Simulation summary

Calculations on Al(CH3)2Cl adsorbed on Al/Co-terminated CoAl(110) precovered with 6.6 CO per nm² (0.91 nm² cell) with rev-vdW-DF2 yield a nearest surface Al distance from adsorbate Cl of 2.46 angstrom, a longest intra-adsorbate Al-C bond length of 1.95 angstrom and an Al-Cl bond length of the adsorbed species of 2.34 angstrom.

Calculations on Al(CH3)2ClI on the (001) face of Al/Cu-terminated η2-CuAl in the b < c < a setting with rev-vdW-DF2 yield a nearest surface Al distance from adsorbate Cl of 2.38 angstrom, a nearest surface Al distance from adsorbate I of 2.79 angstrom, a longest intra-adsorbate Al-C bond length of 1.96 angstrom, an Al-Cl bond length of the adsorbed species of 2.32 angstrom and an Al-I bond length of the adsorbed species of 2.73 angstrom.